Simulation summary

compound & space group & functional & volume [Å3/atom] \\
\hline
PtAuInTe3 & Cmcm & r2SCAN+rVV10 & 24.9 \\
Pd$_{8}$Mn$_{2}$Y & C2/m, #12 & r2SCAN & 15.8 \\
YPd2Zn & Pmmn & r2SCAN & 17.9 \\
ZrPd5In4 & P4/mmm & r2SCAN & 17.8 \\
TiNiRhGa & F-43m & r2SCAN & 13.4 \\
Ga$_{2}$Pd$_{2}$La$_{3}$ & Pbcm, #57 & r2SCAN & 24.1 \\
La2MnPt7P3 & I-4m2 & r2SCAN & 17.7 \\
Sn$_{4}$Ga$_{2}$Sr & Cmmm, #65 & r2SCAN & 27.5 \\
CaFe6Al6 & Immm & r2SCAN & 14.2 \\
In$_{3}$HgBr$_{3}$ & R$\bar{3}$, #148 & r2SCAN+rVV10 & 32.5 \\
La6C2O3N & C2/m & r2SCAN & 18.7 \\
Pa$_{2}$YS$_{3}$ & I4/mmm, #139 & r2SCAN & 20.9 \\
W$_{2}$AgGdO$_{8}$ & C2/m, #12 & r2SCAN & 13.0 \\
CuPt$_{2}$Mg & P4/mmm, #123 & r2SCAN & 14.3 \\
Ti6Mo5Ni & Cmmm & r2SCAN & 15.3 \\
Cu$_{5}$ZrSc$_{4}$ & P4/mmm, #123 & r2SCAN & 17.0 \\